According to vdW-DF2, Mo4 S2 Se1 Te5 (P3m1, no. 156) has a theoretical gap between filled and empty levels of 0.000 eV.

At the DFT-HSE06 level, Fe2 O7 P2 (P2$_{1}$/c, no. 14) shows a theoretical gap between filled and empty levels of 3.957 eV and a largest spin moment on one atom of 3.554 μB.

At the DFT-HSE06 level, a neutral $\mathrm{Ga_{Se}}$ center (site 3 of 4) in a sheet of ordered In$_{0.875}$Ga$_{0.125}$Se (supercell size: 32 atoms) shows a theoretical gap between filled and empty levels of 0.000 eV.

According to DFT-PBEsol, a $\mathrm{Ge_{Ga}}$ center (site 4 of 4) in Ga4 In3 P7 (R3m, no. 160) (1 out of 12) (remark: doubtful: it relaxed to a cell whose proportions differ from the given one's by over 8%) has a theoretical gap between filled and empty levels of 0.000 eV.